Simulation summary

ordered AgGaS1.5Te0.25Se0.25 in P1, gallium-site magnesium (site 3 of 4), doped with 12.5% magnesium
functional: r2SCAN0
remark: doubtful
cell spin magnetic moment: 0.000 μB
largest local spin magnetic moment μ_spin: 0.000 μB

F3Ga in R-3c, neutral gallium vacancy, supercell size: 32 atoms
functional: DFT (LDA)
cell spin magnetic moment: 3 μB
largest local spin magnetic moment μ_spin: 0.365 μB

F9Lu2Y in P-3m1, neutral interstitial hydrogen, supercell size: 36 atoms
functional: DFT-PBEsol
remark: doubtful
cell spin magnetic moment: 1.005 μB
largest local spin magnetic moment μ_spin: 0.254 μB

α-CsF2H, neutral cesium vacancy, supercell size: 32 atoms
functional: PBEsol+D3
cell spin magnetic moment: 0.913 μB
largest local spin magnetic moment μ_spin: 0.051 μB

ordered Sn0.5Si0.5O2 in Cmmm, neutral tin vacancy, supercell size: 24 atoms
functional: DFT (r2SCAN)
remark: doubtful: the moment doesn't fit the electron count, so bands are partly filled on this k-mesh
cell spin magnetic moment: 1.833 μB
largest local spin magnetic moment μ_spin: 0.226 μB

GaO6Sc3 in R-3, scandium-site lead (site 1 of 2), site fraction 1/12
functional: AM05
cell spin magnetic moment: 0.998 μB
largest local spin magnetic moment μ_spin: 0.253 μB

O5Ta2 in Pmmn, oxygen-site nitrogen (site 3 of 3), doped with 10% nitrogen
functional: DFT-PBE
remark: doubtful: the moment doesn't fit the electron count, so bands are partly filled on this k-mesh
cell spin magnetic moment: 0.714 μB
largest local spin magnetic moment μ_spin: 0.369 μB

3R-CuLaO2, neutral copper vacancy, biaxially strained by -1.5% in the (0001) plane (ordered-cell indices), supercell of 28 atoms
functional: DFT-PBE
cell spin magnetic moment: 1 μB
largest local spin magnetic moment μ_spin: 0.097 μB

O3Sc2 in R-3c, oxygen-site arsenic, site fraction 1/24
functional: DFT (r2SCAN)
cell spin magnetic moment: 1 μB
largest local spin magnetic moment μ_spin: 0.324 μB

Mg7Ti in P-6m2, Li substituting for Mg (site 1 of 3), 1 in 21
functional: DFT-PBE
remark: doubtful
cell spin magnetic moment: 5.094 μB

HfS2Se2Sn in P3m1, sulfur-site fluorine (next to 3 Hf), site fraction 1/8
functional: DFT (LDA)
remark: doubtful
cell spin magnetic moment: 0.012 μB
largest local spin magnetic moment μ_spin: 0.002 μB

NbNiSi in F-43m, Fe substituting for Nb, 1 in 8
functional: DFT (r2SCAN)
cell spin magnetic moment: 4.764 μB
largest local spin magnetic moment μ_spin: 3.181 μB

ordered Ga0.75Al0.25P0.75As0.25 in R3m, neutral aluminum vacancy, supercell size: 32 atoms
functional: DFT-PBE
remark: doubtful
cell spin magnetic moment: 0.969 μB

AgNa2Sb in Cmcm, antimony-site germanium, doped with 25% germanium
functional: DFT-PBE
remark: doubtful
cell spin magnetic moment: 0.411 μB
largest local spin magnetic moment μ_spin: 0.073 μB

ordered Hf0.5Zr0.5SiO4 in I-4m2, silicon-site boron (site 2 of 2), site fraction 1/8
functional: DFT-PBE
cell spin magnetic moment: 0.999 μB
largest local spin magnetic moment μ_spin: 0.174 μB

C2InV in R3m, carbon-site phosphorus (next to 1 In and 3 V), doped with 7.14% phosphorus
functional: DFT-PBEsol
remark: doubtful
cell spin magnetic moment: 0.485 μB
largest local spin magnetic moment μ_spin: 0.078 μB